DFT results

Zn3IO5F3 [Cmmm] was studied in r2SCAN+rVV10, where its computed direct band gap equals 1.38 eV. The (101) facet of Ir2ZnS4 [C2/m] was studied in DFT (r2SCAN) (remark: perhaps lowered by a distortion), where its surface formation energy equals 0.5 J/m^2. Cu4Si [P213] was studied in DFT (r2SCAN), where its ΔEf equals -0.1 eV per atom. The (211) facet of Al2YLaO6 [Pmc2_1] was studied in DFT (r2SCAN), where its surface formation energy equals 1.6 J/m^2. Th3Ba2Na3F18 [Im-3m] was studied in r2SCAN+rVV10, where its V/N equals 15 Å³/atom. GaInCaO4 [Pnma] was studied in DFT (r2SCAN), where its magnetic moment per atom equals 0.0 Bohr magnetons per atom. Within hybrid DFT (HSE06), V2Ni6O9 [R-3] is found to have a computed electronic band gap of 2.8 eV. Bi2Hg3Sb2 [R-3m] was studied in r2SCAN+D4, where its ΔEf equals 0.0 eV per atom. Within DFT (r2SCAN), aluminium vanadate (AlVO4) [C2/m] is found to have a V/N of 11 Å³/atom. Mo [Im-3m] was studied in a learned potential, on slabs that it relaxed and DFT didn't, where its weighted surface energy ⟨γ⟩ from the Wulff construction (slabs optimised with an ML potential, not with DFT) equals 3.57 J/m^2, its surface area share of the dominant form in the equilibrium morphology (slabs relaxed by ML potential, not DFT) equals 45 %, its Wulff shape flatness (MLIP-relaxed slabs, no DFT relaxation) equals 1, its elongation of the Wulff construction from slabs optimized with a machine learning interatomic potential but not with DFT equals 1 and its sphericity of the equilibrium crystal shape from slabs relaxed with a machine-learning potential rather than DFT equals 0.97. Within DFT (r2SCAN), Zr2InN3 [R-3m] is found to have a ΔEf of -1.4 eV per atom. Within DFT (r2SCAN), ScLa3O6 [R-3] is found to have a ΔEf of -3.7 eV per atom. Within r2SCAN+rVV10, against HSE06's band edges, Cl-site S (SCl) in Mg2GeSeBr2Cl2 [P3m1] is found to have an acceptor transition level of the dopant relative to the valence-band maximum of 0.60 eV and an ionization energy of the deepest defect level, measured from the nearer band edge of 0.60 eV. Within hybrid DFT (HSE06), BiCa2Br [I4_1/amd] is found to have a computed electronic band gap of 1.6 eV. Within DFT (r2SCAN), Ta2La2O7Br2 [C2/m] is found to have a mass density of 6.96 g/cc and a cohesive energy per atom of 6.72 eV per atom. Pt3Ni5O12 [R-3] was studied in DFT (r2SCAN), where its mass density equals 8.79 g/cc, its energy relative to the most stable decomposition products equals 21 meV/atom and its cohesive energy per atom equals 4.62 eV per atom. Within r2SCAN+rVV10, Cd3BeTe4 [Pmn21] is found to have a bulk modulus B of 46 GPa. The (100) facet of SnHfRh2 [I4/mmm] was studied in DFT (r2SCAN), where its WF equals 4.2 eV. Within DFT (r2SCAN), HfBaN2 [Pna2_1] is found to have a mass density of 7.22 g/cc, an energy relative to the most stable decomposition products of 38 meV/atom and a cohesive energy per atom of 6.03 eV per atom. Within r2SCAN+rVV10, Th2GeSe [I4_1/amd] is found to have a ΔEf of -1.4 eV per atom. Within DFT (r2SCAN), the (100) surface of MgZr3C2N2 [I4/mmm] is found to have a WF of 3.5 eV. Within DFT (r2SCAN), AlPt9 [P-62m] is found to have a V/N of 15 Å³/atom. Within r2SCAN+rVV10, Hf12HgTl2Pb4B6Bi3 [P-6m2] is found to have a mass density of 12.19 g/cc, an energy relative to the most stable decomposition products of 15 meV/atom, a cohesive energy per atom of 5.62 eV per atom and a DOS at the Fermi level of 0.35 per eV per atom. Within hybrid DFT (HSE06), Al4Ga3AuCu6O14 [R3] is found to have a computed direct band gap of 3.28 eV. RhRbTe2 [R-3m] was studied in DFT (r2SCAN), where its magnetic moment per atom equals 0.0 Bohr magnetons per atom. Zn2Ti3O8 [P3m1] was studied in hybrid DFT (HSE06), where its ΔEf equals -2.6 eV per atom. Within DFT (r2SCAN), Pt15RuAsS15 [P1] is found to have a modulus of rigidity (G) of 51 GPa and a modulus of elasticity in tension of 136 GPa. A dilute P impurity in Ni3GeSi5 [P4/nmm] was studied in DFT (r2SCAN), where its enthalpy of solution of P equals 0.17 eV, its enthalpy of dissolution per P atom at saturation equals 0.47 eV, its relaxation volume of the P solute equals -1.5 Å³ and its solution enthalpy difference (at saturation minus from the element) equals 0.31 eV. The (100) surface of Ga3RhO6 [P21/m] was studied in the study of adsorption in HSE06+D4 (starting from r2SCAN's structures), where its adsorption energy E_ads of H2O calculated using HSE06 with the D4 dispersion correction equals -1.29 eV, its adsorption energy E_ads of NH3 calculated using HSE06 with the D4 dispersion correction equals -1.95 eV and its H2O adsorption energy minus NH3 adsorption energy using HSE06 with Grimme's D4 dispersion correction equals 0.66 eV. IrMg2Sr [Cmcm] was studied in DFT (r2SCAN), where its bulk modulus B equals 47 GPa. Within DFT (r2SCAN), YZrGe2 [P21/m] is found to have a V/N of 21 Å³/atom. ZnV2O6H2 [Pnma] was studied in r2SCAN+U, where its computed direct band gap equals 1.09 eV.